Computed values

[HSEsol] Ag2InBS4 (space group I-4): V/N = 19.6 A^3/atom
[r2SCAN+U] La2W19O57 (space group P-1): V/N = 13.6 A^3/atom
[r2SCAN] AgCuCdSiS4 (space group Pc): V/N = 20.6 A^3/atom
[r2SCAN+U+rVV10] Mn3PdO8 (space group R-3m): V/N = 10.7 A^3/atom
[r2SCAN] Zn3Ru4O12 (space group Im-3): V/N = 10.8 A^3/atom
[HSE06] Mg2GaAsN4 (space group Pmn21): V/N = 11.7 A^3/atom
[r2SCAN] Ru2BeSi (space group Fm-3m): V/N = 11.5 A^3/atom
[r2SCAN] BaCaFeN2 (space group C2/m): V/N = 19.7 A^3/atom
[HSE06] AlOF (space group Pnma): V/N = 10.4 A^3/atom
[r2SCAN] SrCu3Si2 (space group P6/mmm): V/N = 16.0 A^3/atom
[r2SCAN] Pt5In2 (space group Cccm): V/N = 17.1 A^3/atom
[r2SCAN] CaBN (space group Cmcm): V/N = 12.6 A^3/atom
[r2SCANh] ZnHf4N3 (space group P63/mmc): V/N = 13.5 A^3/atom
[r2SCAN] CaRuSn2 (space group Cmcm): V/N = 22.3 A^3/atom
[r2SCAN] Sr2Pd (space group Pnma): V/N = 32.7 A^3/atom
[r2SCAN] MnSnTeO6 (space group P321): V/N = 12.0 A^3/atom